optB86b-vdW run on monoclinic FeCoNi3 intermetallic (space group Cm) (remark: doubtful: it includes the strain energy of another functional's geometry) finished: excess enthalpy over a mechanical mixture of C2/m Fe2Ni3 and C2/m Co2Ni3 = -11.48 meV/atom